reaction in which H2O2 in water oxidizes the gallium–arsenic bond of the GaAs model cluster Ga(OH)2(H2O)-AsH2, 1 further explicit water, etchant at 1 mol/L, multistep oxidation | ωB97M-V/SMD//B3LYP-D4 (remark: this method missed its lab check; probably too high, as this functional overestimates saddles with a long O-O bond; includes the metal's uptake of water; the metal may hold too few waters) | Gibbs energy of the first transition state relative to the separated reactants (As-O forms, O-O breaks and 2 H transfers, 25 °C): 117.2 kJ/mol
the aqueous cleavage of the Si-Ge bond of SiH(OH)2-GeH3 (a cluster model of SiGe) by water, 3 further explicit waters, in pure water, associative path | PBE0-D3(BJ)/SMD//B3LYP-D4 (remark: this method missed its lab check; in ωB97M-V/SMD it lies below a neighboring minimum, so is no barrier from that side) | ΔG of TS1 for Si-O bond formation at 25 °C with respect to the separate reactants: 54.3 kJ/mol | ΔG(TS3, H transfer) vs. separated reactants at 25 °C: 58.6 kJ/mol | Gibbs free energy of the fourth transition state (H transfer) relative to the separated reactants at 25 °C: 39.9 kJ/mol
rupture of the Si–N linkage of SiF3–NHSiH3 (a molecular model of silicon nitride) by HF and H3O⁺ acting together in water, associative reaction path, 1 M etchant as a preformed complex, 3 added explicit waters | LC-ωPBE-D3(BJ)/SMD//B3LYP-D4 (remark: this method missed its lab check; the vibrations don't confirm a saddle) | ΔG‡(TS1) vs. separated reactants (Si–F formation + H transfer, 25 °C): 39.3 kJ/mol
breaking of the Ge-Si bond in a cluster model of SiGe, GeH(SiH3)2-SiH3, on reaction with OH⁻ in the aqueous phase, 3 extra explicit H2O, [etchant] = 1 M, direct route, no adduct | LC-ωPBE-D3(BJ)/SMD//B3LYP-D4 (remark: this method missed its lab check; no saddle was found, so a constrained structure stands in for it) | Gibbs free energy change from the isolated reactants to the first transition state, where the germanium–oxygen bond forms and the germanium–silicon bond breaks, at 25 °C: 141.2 kJ/mol
cleavage of the Si-O bond in SiH(SiH3)2-OH (Si cluster model) by aqueous HF, 3 additional explicit water molecules, 1 M etchant, associative mechanism | DLPNO-CCSD(T)/CBS//B3LYP-D4 plus ωB97M-V/SMD solvation (remark: this method missed its lab check; in ωB97M-V/SMD it lies below a neighboring minimum, so is no barrier from that side) | ΔG_TS1 vs. isolated reactants (Si–F bond making plus 2 H transfers, T = 25 °C): 73.2 kJ/mol | G_rel of the second TS (Si–O bond rupture with 2 H transfers, 25 °C, isolated reactants = 0): 74.7 kJ/mol
aqueous cleavage of the P-O bond of [PH(O)2-OCH2CH3]⁻ by OH⁻, 3 additional explicit water molecules, 1 M etchant, associative mechanism | DLPNO-CCSD(T)/CBS//B3LYP-D4 plus ωB97M-V/SMD solvation (remark: this method missed its lab check; in ωB97M-V/SMD it lies below a neighboring minimum, so is no barrier from that side; continuum solvation is poor at so high a charge) | ΔG of TS1 for P-O bond formation at 25 °C with respect to the separate reactants: 122.5 kJ/mol | Gibbs free energy ΔG at 25 °C of the second transition state, in which the P–O bond breaks and H is transferred, referenced to infinitely separated reactants: 122.5 kJ/mol
breaking of the W-O bond in a cluster model of WO3, WO2(OH)-OWO2OH, on reaction with HF2⁻ in the aqueous phase, microsolvated by 3 extra waters, 1 mol/L etchant, metal binds the entering ligand first | LC-ωPBE-D3(BJ)/SMD//B3LYP-D4 (remark: this method missed its lab check; in ωB97M-V/SMD it lies below a neighboring minimum, so is no barrier from that side; includes the metal's uptake of water; the metal may hold too few waters; forms with a further bridge, which can be much lower, were left out) | ΔG of TS1 for W-F bond formation at 25 °C with respect to the separate reactants: -32.5 kJ/mol | Gibbs energy ΔG of the W–O bond-breaking transition state TS3 at 25 °C referenced to infinitely separated reactants: -39.3 kJ/mol
Si–Si scission by F⁻(aq) at Si(OH)F-Si in a Si(100) cluster model (edge site, H-terminated Si10 cage), 3 additional explicit water molecules, 1 M etchant, associative mechanism | r2SCAN-D4/SMD//B3LYP-D4 (remark: this method missed its lab check; in ωB97M-V/SMD it lies below a neighboring minimum, so is no barrier from that side) | ΔG of TS1 for Si-F bond formation at 25 °C with respect to the separate reactants: 15.5 kJ/mol
breaking of the silicon-silicon bond in SiH2F-SiH3 (a molecular model of silicon) by liquid water, associative reaction in pure water with 3 more waters included explicitly | ωB97M-V/SMD//B3LYP-D4 (remark: this method missed its lab check; in ωB97M-V/SMD it lies below a neighboring minimum, so is no barrier from that side) | ΔG_TS1 vs. isolated reactants (Si–O bond making plus 2 H transfers, T = 25 °C): 62.6 kJ/mol
aqueous-phase scission of the silicon–germanium bond in SiH2F-GeH3 (a molecular model for SiGe) by the F⁻ ion, 3 additional explicit water molecules, 1 M etchant, associative mechanism | ωB97M-V/SMD//B3LYP-D4 (remark: this method missed its lab check; no saddle was found, so a constrained structure stands in for it; in ωB97M-V/SMD it lies below a neighboring minimum, so is no barrier from that side) | ΔG of TS1 for Si-F bond formation at 25 °C with respect to the separate reactants: 30.1 kJ/mol
nucleophilic attack by F⁻(aq) on the SiON model cluster SiF3-OSi(NH2)3 with rupture of the Si–O bond, 3 additional explicit water molecules, 1 M etchant, associative mechanism | ωB97M-V/C-PCM//B3LYP-D4 (remark: this method missed its lab check; no saddle was found, so a constrained structure stands in for it; in ωB97M-V/SMD it lies below a neighboring minimum, so is no barrier from that side) | ΔG of TS1 for Si-F bond formation at 25 °C with respect to the separate reactants: 42.4 kJ/mol
the aqueous oxidation of the Si-Si bond of Si(GeH3)(SiH3)(OH)-SiH3 (a cluster model of SiGe) by H2O2, 3 further explicit waters, etchant at 1 mol/L, multistep oxidation | ωB97M-V/SMD//B3LYP-D4 (remark: this method missed its lab check; in ωB97M-V/SMD it lies below a neighboring minimum, so is no barrier from that side) | ΔG‡(TS1) vs. separated reactants (Si–O formation + H transfer, 25 °C): 73.5 kJ/mol